Calculated properties

With r2SCAN+rVV10, we obtain for ReMoS4 (space group P-6m2) (under 4 GPa) an average DOS within approximately ±0.2 eV of the Fermi level of 0.468 states/eV per atom. With DFT-PBE, we obtain for FeMoTi2 (space group P2/m) (+1% strain applied along the [001] axis) a calculated bandgap energy of 0.00 eV. Calculations on Ta4Ge3 (space group R3m) with PET-OMAD-S (machine-learned potential) yield an E_f of -0.01 eV/atom. Calculations on a two-dimensional crystal of ZrHfP2F2 with DFT-PBE (remark: doubtful) yield an E_vac − E_CBM of 4.98 eV. With PET-OMat-S (machine-learned potential), we obtain for Al6CuAuHf4 (space group C2/m) an atomic volume of 17.1 Å³ per atom. With PBE+D3, we obtain for tetragonal potassium hexabromostannate (space group P4/mnc) ((001) biaxial strain, ε = -2.4%) an atomic volume of 33.1 Å³ per atom. Calculations on Mo3WS8 (space group P-6m2) ((0001) biaxial strain, ε = +2%) with PBE+D3(BJ) yield an energy relative to the unstrained structure of 11.97 meV per atom and an average in-plane stress (tensile positive) of 5.350 GPa. With DFT-PBEsol, we obtain for Sc12MnCoTe4 (space group P-62m) (at 4 GPa) an average DOS within approximately ±0.4 eV of the Fermi level of 0.986 states/eV per atom. With DFT (LDA), we obtain for MoWSe4 (space group P-6m2) ((0001) biaxial strain, ε = +2.4%) a hole eff. mass (directional harmonic avg.) of 0.748 m_0, an energy relative to the unstrained structure of 15.43 meV per atom and an average in-plane stress (tensile positive) of 5.324 GPa. With BLYP, we obtain for MoW2O9 (space group P-3m1) an atomic volume of 14.4 Å³ per atom. Calculations on SnSSe (space group C2/m) with PBE+D3(BJ) (remark: doubtful) yield a relative permittivity ε_r (electronic contribution, averaged over directions) of 10.36 and an orientationally averaged refractive index in the long-wavelength limit of 3.218. With PBE+D3(BJ), we obtain for B2NP (space group P-4m2) a calculated bandgap energy of 0.43 eV.